First-principles data

At the PET-OMat-S+D3(BJ) (machine-learned potential) level, a neutral N vacancy in AlGa₂NP₂ (No. 44) (30-site supercell, all Δμ = 0 relative to the elemental phases) shows a formation energy E_f of 2.57 eV.
At the r²SCAN+rVV10 level, a neutral O vacancy in orthorhombic HgO (32-atom supercell, Hg-rich conditions) shows a formation energy E_f of 0.51 eV.
According to r²SCAN+rVV10, a neutral Fe self-interstitial in β-FeTe (32-atom supercell, Te-rich conditions) has a formation energy E_f of -0.01 eV.
According to LDA, neutral Nb on the Mo site in MoNbW₂ (No. 12) (32-site supercell, all Δμ = 0 relative to the elemental phases) (remark: doubtful: it includes the strain energy of another functional's geometry) has a formation energy E_f of -0.21 eV.
According to LDA, a neutral In vacancy (site 1 of 4) in In4AlGaN6 (Cm) (36-atom cell, from the pure elements) (remark: doubtful: it includes the strain energy of another functional's geometry) has a formation energy E_f of 6.45 eV.
At the PBE level, a neutral Al vacancy in Al₂GaLa₃O₉ (No. 164) (45-site supercell, all Δμ = 0 relative to the elemental phases) shows a formation energy E_f of 11.52 eV.
According to r²SCAN+SOC, a neutral Te vacancy (next to 1 Mo and 2 Re) in MoReS₂Te₂ (No. 44) (24-site supercell, all Δμ = 0 relative to the elemental phases) (remark: doubtful: it includes the strain energy of another functional's geometry) has a formation energy E_f of 2.14 eV.
At the MACE-MPA-0 (machine-learned potential) level, a neutral O vacancy (site 6 of 8) in GeO₈Ti₃ (No. 8) (36-site supercell, all Δμ = 0 relative to the elemental phases) shows a formation energy E_f of 3.92 eV.
At the PBE level, a neutral As interstitial in zinc-blende InAs (F-43m) (32-atom cell, As-rich) shows a formation energy E_f of 2.51 eV.
At the PBE level, a neutral Ga vacancy in AlGaLaO₆Y (No. 146) (40-site supercell, all Δμ = 0 relative to the elemental phases) shows a formation energy E_f of 8.46 eV.
According to PBEsol, neutral In on the As site (next to 1 Ga and 3 In) in AsGaInP (No. 156) (32-site supercell, all Δμ = 0 relative to the elemental phases) (remark: doubtful: it includes the strain energy of another functional's geometry) has a formation energy E_f of 1.72 eV.
At the PBE level, a neutral Ba vacancy (site 1 of 2) in Ba₂MoO₈RuSr₂ (No. 38) (28-site supercell, all Δμ = 0 relative to the elemental phases) shows a formation energy E_f of 4.44 eV.
At the MACE-MPA-0 (machine-learned potential) level, a neutral Pt vacancy in Pt₂Se₆Ti (No. 164) (36-site supercell, all Δμ = 0 relative to the elemental phases) (remark: doubtful: it includes the strain energy of another functional's geometry) shows a formation energy E_f of 2.41 eV.
At the PBE level, a neutral O interstitial in rock-salt NaBr (Fm-3m) (32-atom cell, Na-rich) shows a formation energy E_f of 0.98 eV.
At the PBE level, neutral As on the Zn site in As₂K₄Zn (No. 166) (28-site supercell, all Δμ = 0 relative to the elemental phases) shows a formation energy E_f of 0.71 eV.
At the PBEsol level, neutral Nb on the Ge site (site 2 of 2) in Ge₂NbO₈Sc (No. 82) (24-site supercell, all Δμ = 0 relative to the elemental phases) shows a formation energy E_f of -2.19 eV.
According to r²SCAN, a neutral Co vacancy in CoCuSn₂ (No. 164) (36-site supercell, all Δμ = 0 relative to the elemental phases) has a formation energy E_f of 0.06 eV.
At the PBEsol level, a neutral Xe interstitial in SnSi13 (R3) (42-atom cell, Si-rich) shows a formation energy E_f of 6.08 eV.
At the SevenNet-0 (machine-learned potential) level, a neutral Al vacancy in alpha-AlNaO₂ (biaxial ε∥ = +1.2%, (0001) plane in the ordered lattice's basis, cell size 28 atoms, μi at pure-element values) shows a formation energy E_f of 11.37 eV.
According to LDA, a neutral Re vacancy (site 2 of 2) in Re (P63/mmc) (36-atom cell, from the pure elements) (remark: doubtful: it includes the strain energy of another functional's geometry) has a formation energy E_f of 4.52 eV.
According to PBEsol, a neutral O vacancy (site 5 of 6) in ordered Hf₀.₂₅Zr₀.₇₅O₂ (No. 25) (24-site supercell, all Δμ = 0 relative to the elemental phases) has a formation energy E_f of 6.16 eV.
According to MACE-MPA-0 (machine-learned potential), a neutral Ca vacancy in CaO₃Sr₂ (No. 164) (24-atom supercell under -2.4% (0001) biaxial strain ({111} of the parent cubic lattice), pure-element chemical potentials) has a formation energy E_f of 7.72 eV.
At the PET-OMat-S (machine-learned potential) level, neutral Zn on the Cd site (site 3 of 3) in ordered Cd₀.₅Zn₀.₅S (No. 156) (36-site supercell, all Δμ = 0 relative to the elemental phases) shows a formation energy E_f of -0.43 eV.
According to PBE, a neutral O vacancy in O₂SeY₂ (No. 164) (30-site supercell, all Δμ = 0 relative to the elemental phases) has a formation energy E_f of 6.16 eV.